First-principles data

- hydroxylated α-cristobalite SiO2(101) (single silanols, 4.9 OH/nm²), loss peak (mostly the O-H stretch of weakly hydrogen-bonded OH bonded to Si; the higher in wavenumber of 2 such) in the infrared difference spectrum (after less before, reacting groups only, field normal to the surface, 20 cm-1 line width) of the step Hf-O-H* + HfCl4 → Hf-O-HfCl3* + HCl (earlier: HfCl4 binds at O-H and loses Cl as HCl, then H2O replaces the grafted group's Cl with OH, releasing HCl (three times)), 1.6 nm² cell: r2SCAN+rVV10 (remark: not checked against measurements; the product may have lower forms) IR intensity loss per cell (equivalent single line of the same peak height) 4.5 km/mol
- amorphous multicomponent oxide with In, Ga and Zn cations in a mole ratio of 2:1:2, In atom (bonded to 6 O at 2.12 to 2.26 Å), defect-free, quenched sample 3: HSE06 on r2SCAN geometries (remark: such values missed their lab check, which had only other elements; a learned potential made the glass) nuclear quadrupole interaction constant C_Q(¹¹⁵In) -89 MHz
- aqueous-phase B–O bond scission by H2O, assisted by H3PO4, in the B(OH)2–OSi(OH)3 cluster model of borosilicate glass, 3 further explicit waters, etchant at 1 mol/L, associative path: ωB97M-V/SMD//B3LYP-D4 (remark: this method missed its lab check) electronic energy change on forming the reactant complex from the isolated reactants -46.3 kJ mol⁻¹, electronic energy of the first transition state (B-O bond formation) relative to the separated reactants -34.0 kJ mol⁻¹, electronic energy of INT1 (adduct) relative to the isolated reactants -43.5 kJ mol⁻¹, ΔE(TS2, 2 H transfers) relative to separated reactants -10.1 kJ mol⁻¹, electronic energy change on forming the second intermediate (an adduct) from the isolated reactants -13.3 kJ mol⁻¹, electronic energy of TS3 (B-O bond cleavage) relative to the separated reactants -11.2 kJ mol⁻¹
- Mo (Im-3m), free-standing 1.26 nm diameter [100] nanowire, 25 atoms per repeat, 300 K, current along the wire: PBEsol on rescaled r2SCAN geometries (remark: not checked against measurements) ballistic electrical conductance for a chemical potential shift of -0.2 eV 22.5 G₀, ballistic electrical conductance for a chemical potential shift of -0.1 eV 22.2 G₀, ballistic electrical conductance for a chemical potential shift of +0.1 eV 19.7 G₀, ballistic electrical conductance for a chemical potential shift of +0.2 eV 18.5 G₀
- product complex of the gas-phase reaction CoCp(CO)2 + Si(CH3)(OSiH3)3 → Co(CH3)(CO)2 + Si(OSiH3)3(cyclo[CHCHCHCHCH]), singlet; second reactant: a molecular model of a methyl; surface modeled: a low-k organosilicate: ωB97X-D3(BJ) Si–C distance (bond formed in the reaction) 1.86 Å, MBO of the Si–C bond that forms in the reaction 1.06
- a free-standing (001) film of 6 cation layers cut from polar orthorhombic (Pca21) HfO2, polar axis c, at -1.5% biaxial strain, with 1 × (OH⁻ added on the positive face and H⁺ added on the negative face) per 25 Å² cell: HSE06 on r2SCAN+rVV10 geometries (remark: not checked against measurements; sensitive to the arrangement of H) vacuum level difference between the polar faces (positive minus negative) -0.28 eV
- 4-layer stack of InSe in AbbA CaaC AbbA BccB stacking, sites lettered from the bottom, anions in capitals: HSE06 on r2SCAN+rVV10 geometries (remark: not checked against measurements) valence-band maximum (VBM) energy referenced to the upper vacuum level, at a fraction 0.11 of the path from Γ to K -5.925 eV, fraction of the VBM probability density in layer 1 from the bottom 14 %, fraction of the VBM probability density in layer 2 from the bottom 36 %, fraction of the VBM probability density in layer 3 from the bottom 35 %, fraction of the VBM probability density in layer 4 from the bottom 14 %, conduction band minimum at Γ relative to the top vacuum level -4.416 eV
- 4-cation-layer unsupported (001) slab of anatase TiO2 (space group I41/amd), bare: r2SCAN+rVV10 (remark: not checked against measurements) magnitude of the in-plane relative cation–anion displacement in the middle of the slab 0.022 Å, abs. OOP polar displacement, cations vs. anions, film center 0.000 Å
- surface dissociation step NH2* + * → NH* + H* on Al/Sc-terminated Al3Sc(111): harmonic transition-state theory on optB88-vdW//rev-vdW-DF2 (remark: the same calculation in rev-vdW-DF2 missed its lab check on barriers) log10 of the forward rate constant in s⁻¹ at 200 °C 4.2, log10 of the forward rate constant in s⁻¹ at 300 °C 5.8, log10 of the forward rate constant in s⁻¹ at 400 °C 6.8, log10 kb (s⁻¹ per site, unit coverages) at 300 °C -1.0
- amorphous In-Ga oxide (In:Ga = 1:1), In atom (neighbours O at 2.02, 2.05, 2.17, 2.28 and 2.49 Å; nearest metal Ga at 3.18 Å; 1.97 Å from the defect) at an O vacancy (charge +1; the missing O was bonded to 3 In; nearest metals In at 2.0 Å, In at 2.1 Å, In at 2.5 Å, Ga at 3.4 Å and In at 3.4 Å): HSE06 on r2SCAN geometries (remark: a learned potential made the glass; this form is never the stable one in HSE06) s-projected atomic spin population (PAW sphere) 0.020 electrons, p component of the local spin magnetization in the PAW sphere 0.024 electrons, local d spin magnetization in the PAW sphere 0.013 electrons
- adsorbed H2O2 on Cu(111): optB88-vdW//rev-vdW-DF2 (remark: the same calculation in rev-vdW-DF2 missed its lab check on binding energies) adsorption free energy in the harmonic approximation at 200 °C and 10 Pa 0.65 eV, adsorption free energy in the harmonic approximation at 300 °C and 10 Pa 0.86 eV, adsorption free energy in the harmonic approximation at 400 °C and 10 Pa 1.07 eV
- wurtzite AlN (P63mc), hydrogen interstitial defect, net spin 0 μB at charge +1 and 1 μB at charge 0, in a metastable form at charge +1: r2SCAN (remark: one charge is never the lowest (negative U); such values missed their lab check) reorganization energy in charge state +1, from the optimized geometry of charge state 0 3.22 eV